type-I clathrate Ba4Cu3Si20: theory against experiment

### Debye temperature
| source | value | notes |
|---|---|---|
| r2SCAN | 408 K | calculated |
| lab | 300 K | type-I clathrate, electrical resistivity |